Simulation summary

Q: What does r²SCAN give for CrNi5Zn4 intermetallic [P4/mmm, no. 123]?
A: The bulk modulus B is 166 GPa.

Q: What does r2SCAN+rVV10 give for Sr4BiSbN [Cmcm, no. 63]?
A: The bulk modulus B is 41.3 GPa.

Q: What does r²SCAN give for Y2AuGa3 intermetallic [Cm, no. 8]?
A: The bulk modulus B is 86.8 GPa.

Q: What does r²SCAN give for AuAl5S8 (gold aluminum sulfide) [F-43m, no. 216]?
A: The bulk modulus B is 96.5 GPa.

Task: estimate the r2SCAN+rVV10 result for C16H20N10O8Zn [P-1, no. 2].
Answer: bulk modulus B 12.9 GPa

Task: estimate the r²SCAN result for Ti12NiZn3 intermetallic [P4/mmm, no. 123].
Answer: bulk modulus B 111 GPa

Task: estimate the r²SCAN result for BaScF5 (barium scandium fluoride) [Immm, no. 71].
Answer: bulk modulus B 58.7 GPa

Task: estimate the r²SCAN result for NASICON-type silver titanium phosphate.
Answer: bulk modulus B 141 GPa

Task: estimate the r²SCAN result for Y3CTe [Cmcm, no. 63].
Answer: bulk modulus B 70.9 GPa

Q: What does r²SCAN give for La4YIn intermetallic [P21/m, no. 11]?
A: The bulk modulus B is 32.8 GPa.

Task: estimate the r²SCAN result for Ce2Ru2Al intermetallic [Cmce, no. 64].
Answer: bulk modulus B 84.1 GPa

Q: What does r²SCAN give for BaYON [Pca21, no. 29]?
A: The bulk modulus B is 64.2 GPa.